Simulation summary

Compound & Symmetry & Case & Theory & Calculated VBM–CBM gap [eV] \\
\hline
Mo4Ru5Rh3Co4 & Fmm2 & - & DFT-HSE06 & 0.00 \\
Mg$_{5}$Se$_{3}$STe & Cm & - & DFT-HSE06 & 2.37 \\
YAg$_{2}$In(110) slab & Fm-3m & 4.9 Å film & DFT-HSE06 & 0.00 \\
Rh5Pt3 & P4/mmm & (110) surface, 3.8 Å film & DFT-PBEsol & 0.00 \\